orthorhombic Ac3SiSe2 (Immm, no. 71); r2SCAN+rVV10; average Ac Bader charge: 1.73 e; average Si Bader charge: -2.15 e; average Se Bader charge: -1.52 e
monoclinic Cs6Br5Cl (C2/m, no. 12); r2SCAN+rVV10; average Cs Bader charge: 0.84 e; average Br Bader charge: -0.83 e; average Cl Bader charge: -0.86 e
Y6ZnTe2 (Pnma); r2SCAN+rVV10; average Y Bader charge: 0.95 e; average Zn Bader charge: -2.36 e; average Te Bader charge: -1.68 e
monoclinic V7As4 (C2/m, no. 12); r2SCAN; average V Bader charge: 0.85 e; average As Bader charge: -1.48 e
CsK2IrO4 (I4/mmm); r2SCAN; average Cs Bader charge: 0.83 e; average K Bader charge: 0.87 e; average Ir Bader charge: 1.64 e; average O Bader charge: -1.05 e
monoclinic Ba3AsI2 (C2/m, no. 12); r2SCAN+rVV10; average Ba Bader charge: 1.27 e; average As Bader charge: -1.97 e; average I Bader charge: -0.92 e
monoclinic Na2KPO3S (Cm, no. 8); r2SCAN; average K Bader charge: 0.85 e; average Na Bader charge: 0.87 e; average P Bader charge: 3.42 e; average O Bader charge: -1.60 e; average S Bader charge: -1.22 e
monoclinic AlInMg5 (C2/c, no. 15); r2SCAN; average Mg Bader charge: 1.22 e; average In Bader charge: -2.86 e; average Al Bader charge: -3.25 e
monoclinic Mn2Zr2Si2C (C2/m, no. 12); r2SCAN; average Zr Bader charge: 1.68 e; average Mn Bader charge: 0.20 e; average Si Bader charge: -1.02 e; average C Bader charge: -1.70 e
hexagonal C4H12Cl4FeP (P63mc, no. 186); r2SCAN+rVV10; average Fe Bader charge: 1.53 e; average C Bader charge: -0.78 e; average P Bader charge: 2.88 e; average H Bader charge: 0.09 e; average Cl Bader charge: -0.60 e
C12H9BrCl2N2O4 (P-1); r2SCAN+rVV10; average C Bader charge: 0.55 e; average H Bader charge: 0.13 e; average O Bader charge: -1.19 e; average N Bader charge: -1.33 e; average Br Bader charge: 0.01 e; average Cl Bader charge: -0.19 e
monoclinic MgCa2TeO6 (C2/m, no. 12); r2SCAN; average Ca Bader charge: 1.62 e; average Mg Bader charge: 1.77 e; average Te Bader charge: 3.47 e; average O Bader charge: -1.41 e
tetragonal RbAlN4H8 (P4/n, no. 85); r2SCAN+rVV10; average Rb Bader charge: 0.84 e; average Al Bader charge: 2.52 e; average N Bader charge: -1.57 e; average H Bader charge: 0.36 e
monoclinic Ta3LaO9 (C2/m, no. 12); r2SCAN; average La Bader charge: 2.20 e; average Ta Bader charge: 3.08 e; average O Bader charge: -1.27 e
cubic GaNiCoTi (F-43m, no. 216); r2SCAN; average Ti Bader charge: 1.37 e; average Co Bader charge: -0.56 e; average Ni Bader charge: -0.75 e; average Ga Bader charge: -0.07 e
RbAgVTe3 (P21/m); r2SCAN+rVV10; average Rb Bader charge: 0.78 e; average Ag Bader charge: 0.05 e; average V Bader charge: 1.20 e; average Te Bader charge: -0.68 e
trigonal FeMnLiF6 (P321, no. 150); r2SCAN+U; average Li Bader charge: 0.93 e; average Mn Bader charge: 1.69 e; average Fe Bader charge: 2.12 e; average F Bader charge: -0.79 e
orthorhombic RuNi2Y6 (Immm, no. 71); r2SCAN; average Y Bader charge: 1.17 e; average Ni Bader charge: -1.80 e; average Ru Bader charge: -2.89 e
monoclinic Ga3RhMg3 (C2/m, no. 12); r2SCAN; average Mg Bader charge: 1.54 e; average Rh Bader charge: -1.82 e; average Ga Bader charge: -0.94 e
orthorhombic MoNa3O3N (Pmn21, no. 31); r2SCAN; average Na Bader charge: 0.88 e; average Mo Bader charge: 2.47 e; average O Bader charge: -1.25 e; average N Bader charge: -1.34 e
cubic AlPdNiSc (F-43m, no. 216); r2SCAN; average Sc Bader charge: 1.58 e; average Ni Bader charge: -1.06 e; average Pd Bader charge: -1.74 e; average Al Bader charge: 1.22 e
EuHf(SO4)3 (R3c); r2SCAN; average Eu Bader charge: 1.76 e; average Hf Bader charge: 2.84 e; average S Bader charge: 4.13 e; average O Bader charge: -1.41 e
monoclinic U3Tl2S8 (C2/m, no. 12); r2SCAN+rVV10; average Tl Bader charge: 0.69 e; average U Bader charge: 2.16 e; average S Bader charge: -0.98 e
tetragonal Cu3GeO4 (I-42m, no. 121); r2SCAN+U; average Cu Bader charge: 0.85 e; average Ge Bader charge: 2.42 e; average O Bader charge: -1.24 e